Compound & Space group & Functional & Result \\
\hline
tetragonal NiPdAg & P4/nmm & r²SCAN & nickel electric field gradient (V$_{zz}$) 0.90 ×10²¹ V/m²; EFG asymmetry (Ni) 0.00; absolute value of the nuclear quadrupole coupling constant of nickel 3.51 MHz; max. NQR freq. (Ni) 1.75 MHz; palladium electric field gradient (V$_{zz}$) 1.03 ×10²¹ V/m²; EFG asymmetry (Pd) 0.00 \\
monoclinic Y$_{8}$Ni$_{2}$S & C2/m & r²SCAN & nickel electric field gradient (V$_{zz}$) 6.73 ×10²¹ V/m²; EFG asymmetry (Ni) 0.64; absolute value of the nuclear quadrupole coupling constant of nickel 26.3 MHz; max. NQR freq. (Ni) 14.1 MHz; sulfur electric field gradient (V$_{zz}$) 1.50 ×10²¹ V/m²; EFG asymmetry (S) 0.50 \\
Tl2SrNpS4 & P2/m & r2SCAN+rVV10 & strontium electric field gradient (V$_{zz}$) 3.69 ×10²¹ V/m²; EFG asymmetry (Sr) 0.72; absolute value of the nuclear quadrupole coupling constant of strontium 27.2 MHz; max. NQR freq. (Sr) 4.34 MHz \\
tetragonal Ba$_{2}$Ag$_{3}$In$_{4}$Ge & P-4m2 & r²SCAN & barium electric field gradient (V$_{zz}$) -3.80 ×10²¹ V/m²; EFG asymmetry (Ba) 0.62; absolute value of the nuclear quadrupole coupling constant of barium 21.7 MHz; max. NQR freq. (Ba) 11.5 MHz; germanium electric field gradient (V$_{zz}$) -7.97 ×10²¹ V/m²; EFG asymmetry (Ge) 0.00 \\
monoclinic Ni$_{2}$Al$_{9}$ & P2$_{1}$/c & r²SCAN & nickel electric field gradient (V$_{zz}$) -1.07 ×10²¹ V/m²; EFG asymmetry (Ni) 0.42; absolute value of the nuclear quadrupole coupling constant of nickel 4.20 MHz; max. NQR freq. (Ni) 2.16 MHz \\
tetragonal LaCu$_{4}$GeP$_{2}$ & P4/nmm & r²SCAN & lanthanum electric field gradient (V$_{zz}$) -0.76 ×10²¹ V/m²; EFG asymmetry (La) 0.00; absolute value of the nuclear quadrupole coupling constant of lanthanum 3.77 MHz; max. NQR freq. (La) 0.808 MHz; copper electric field gradient (V$_{zz}$) 0.99 ×10²¹ V/m²; EFG asymmetry (Cu) 0.43 \\
tetragonal Y$_{2}$CuIn$_{8}$ & P4/mmm & r²SCAN & yttrium electric field gradient (V$_{zz}$) -0.17 ×10²¹ V/m²; EFG asymmetry (Y) 0.00; copper electric field gradient (V$_{zz}$) 0.38 ×10²¹ V/m²; EFG asymmetry (Cu) 0.00; absolute value of the nuclear quadrupole coupling constant of copper 2.01 MHz; max. NQR freq. (Cu) 1.01 MHz \\
trigonal Y$_{2}$C (yttrium hypocarbide) & P-3m1 & r2SCAN+rVV10 & yttrium electric field gradient (V$_{zz}$) -0.97 ×10²¹ V/m²; EFG asymmetry (Y) 0.00; carbon electric field gradient (V$_{zz}$) 0.56 ×10²¹ V/m²; EFG asymmetry (C) 0.00 \\
Ag2Zn2Ga5 & P-1 & r²SCAN & silver electric field gradient (V$_{zz}$) -5.78 ×10²¹ V/m²; EFG asymmetry (Ag) 0.26; zinc electric field gradient (V$_{zz}$) -4.97 ×10²¹ V/m²; EFG asymmetry (Zn) 0.11; absolute value of the nuclear quadrupole coupling constant of zinc 14.7 MHz; max. NQR freq. (Zn) 4.39 MHz \\
tetragonal AgGa$_{2}$AsSe$_{2}$ & I-4m2 & r2SCAN+rVV10 & arsenic electric field gradient (V$_{zz}$) 0.25 ×10²¹ V/m²; EFG asymmetry (As) 0.00; absolute value of the nuclear quadrupole coupling constant of arsenic 1.91 MHz; max. NQR freq. (As) 0.954 MHz; selenium electric field gradient (V$_{zz}$) -23.7 ×10²¹ V/m²; EFG asymmetry (Se) 0.55 \\
CsGdZnTeSe2 & Cmcm & r2SCAN+rVV10 & cesium electric field gradient (V$_{zz}$) -3.72 ×10²¹ V/m²; EFG asymmetry (Cs) 0.74; absolute value of the nuclear quadrupole coupling constant of cesium 0.308 MHz; max. NQR freq. (Cs) 0.062 MHz; gadolinium electric field gradient (V$_{zz}$) 9.87 ×10²¹ V/m²; EFG asymmetry (Gd) 0.43 \\
CaRh4As12 & Im-3 & r²SCAN & calcium electric field gradient (V$_{zz}$) 0.00 ×10²¹ V/m²; rhodium electric field gradient (V$_{zz}$) -1.01 ×10²¹ V/m²; EFG asymmetry (Rh) 0.00; arsenic electric field gradient (V$_{zz}$) -11.7 ×10²¹ V/m²; EFG asymmetry (As) 0.39; absolute value of the nuclear quadrupole coupling constant of arsenic 87.7 MHz \\
Na2MoO3(SeO3) & P213 & r²SCAN & molybdenum electric field gradient (V$_{zz}$) 8.51 ×10²¹ V/m²; EFG asymmetry (Mo) 0.00; absolute value of the nuclear quadrupole coupling constant of molybdenum 4.53 MHz; max. NQR freq. (Mo) 1.36 MHz; selenium electric field gradient (V$_{zz}$) -34.9 ×10²¹ V/m²; EFG asymmetry (Se) 0.00 \\
InGeF3 & P21 & r2SCAN+rVV10 & indium electric field gradient (V$_{zz}$) -4.04 ×10²¹ V/m²; EFG asymmetry (In) 0.66; absolute value of the nuclear quadrupole coupling constant of indium 75.5 MHz; max. NQR freq. (In) 12.1 MHz; germanium electric field gradient (V$_{zz}$) -19.0 ×10²¹ V/m²; EFG asymmetry (Ge) 0.07 \\
La3Mg4Ga4 & Immm & r²SCAN & magnesium electric field gradient (V$_{zz}$) -0.57 ×10²¹ V/m²; EFG asymmetry (Mg) 0.39; absolute value of the nuclear quadrupole coupling constant of magnesium 2.74 MHz; max. NQR freq. (Mg) 0.799 MHz \\
tetragonal MgMnIr$_{2}$ & P4/mmm & r²SCAN & magnesium electric field gradient (V$_{zz}$) -0.04 ×10²¹ V/m²; manganese electric field gradient (V$_{zz}$) -1.04 ×10²¹ V/m²; EFG asymmetry (Mn) 0.25; absolute value of the nuclear quadrupole coupling constant of manganese 8.30 MHz; max. NQR freq. (Mn) 2.46 MHz \\
cubic YCo$_{4}$Ga & F-43m & r²SCAN & yttrium electric field gradient (V$_{zz}$) 0.00 ×10²¹ V/m²; cobalt electric field gradient (V$_{zz}$) -3.20 ×10²¹ V/m²; EFG asymmetry (Co) 0.00; absolute value of the nuclear quadrupole coupling constant of cobalt 32.5 MHz; max. NQR freq. (Co) 6.96 MHz; gallium electric field gradient (V$_{zz}$) 0.00 ×10²¹ V/m² \\
monoclinic PdNTe & P2$_{1}$/c & r2SCAN+rVV10 & nitrogen electric field gradient (V$_{zz}$) -11.4 ×10²¹ V/m²; EFG asymmetry (N) 0.01; absolute value of the nuclear quadrupole coupling constant of nitrogen 5.63 MHz; max. NQR freq. (N) 4.24 MHz; tellurium electric field gradient (V$_{zz}$) -20.8 ×10²¹ V/m²; EFG asymmetry (Te) 0.62 \\
Er2O2(CN2) & P-3m1 & r²SCAN & carbon electric field gradient (V$_{zz}$) -4.24 ×10²¹ V/m²; EFG asymmetry (C) 0.00; oxygen electric field gradient (V$_{zz}$) -0.73 ×10²¹ V/m²; EFG asymmetry (O) 0.00; absolute value of the nuclear quadrupole coupling constant of oxygen 0.450 MHz; max. NQR freq. (O) 0.135 MHz \\
CaPdAg4 & F-43m & r²SCAN & calcium electric field gradient (V$_{zz}$) 0.00 ×10²¹ V/m²; palladium electric field gradient (V$_{zz}$) 0.00 ×10²¹ V/m²; silver electric field gradient (V$_{zz}$) -8.94 ×10²¹ V/m²; EFG asymmetry (Ag) 0.00 \\
monoclinic CsAgHfSe$_{3}$ & P2$_{1}$/m & r2SCAN+rVV10 & cesium electric field gradient (V$_{zz}$) -6.92 ×10²¹ V/m²; EFG asymmetry (Cs) 0.90; absolute value of the nuclear quadrupole coupling constant of cesium 0.574 MHz; max. NQR freq. (Cs) 0.112 MHz; silver electric field gradient (V$_{zz}$) -0.58 ×10²¹ V/m²; EFG asymmetry (Ag) 0.18 \\
orthorhombic MgCl$_{2}$·H$_{2}$O & Pnma & r2SCAN+rVV10 & magnesium electric field gradient (V$_{zz}$) -1.18 ×10²¹ V/m²; EFG asymmetry (Mg) 0.27; absolute value of the nuclear quadrupole coupling constant of magnesium 5.69 MHz; max. NQR freq. (Mg) 1.68 MHz; oxygen electric field gradient (V$_{zz}$) -15.7 ×10²¹ V/m²; EFG asymmetry (O) 0.66 \\
Ag9ZnIn2 & P4/mmm & r²SCAN & zinc electric field gradient (V$_{zz}$) 0.72 ×10²¹ V/m²; EFG asymmetry (Zn) 0.00; absolute value of the nuclear quadrupole coupling constant of zinc 2.13 MHz; max. NQR freq. (Zn) 0.639 MHz; indium electric field gradient (V$_{zz}$) 0.12 ×10²¹ V/m²; EFG asymmetry (In) 0.00 \\
ScRh4CuIn2 & P4/mmm & r²SCAN & scandium electric field gradient (V$_{zz}$) -0.16 ×10²¹ V/m²; EFG asymmetry (Sc) 0.00; absolute value of the nuclear quadrupole coupling constant of scandium 0.845 MHz; max. NQR freq. (Sc) 0.181 MHz; rhodium electric field gradient (V$_{zz}$) -2.19 ×10²¹ V/m²; EFG asymmetry (Rh) 0.42 \\